formula & space group & case & functional & remark & binding energy to the dislocation (positive = attractive) at a Fermi level 0.08 eV above the VBM [eV] & binding energy to the dislocation (positive = attractive) at a Fermi level 0.59 eV above the VBM [eV] \\
\hline
Si & Fd$\bar{3}$m & Si-site Fe impurity at the 90-degree Shockley partial dislocation, Burgers vector 1/6⟨112⟩, line along ⟨110⟩, glide plane (111), core structure: glide set, with the single-period reconstruction, one defect per 15.4 Å of line & r2SCAN & this method missed its lab check & 1.41 & 1.28 \\